DFT-PBEsol run on MgCdZnO3 (space group P2/m), neutral antisite Mg on the Zn sublattice (site 1 of 2), 24-atom supercell, referenced to the pure elements finished: formation enthalpy = -2.8 eV